TiWRuAl$_2$ (space group No. 107) was studied in LAK (remark: doubtful: it includes the strain energy of another functional's geometry), where its ΔH$_f$ equals -0.38 eV per atom.
When TaC (Fm-3m) is measured, the formation enthalpy is -34.3 kcal/mol, or -0.744 eV/atom (298 K). WC-type TaC (space group P-6m2) was studied in DFT (PBEsol), where its ΔH$_f$ equals -0.24 eV per atom.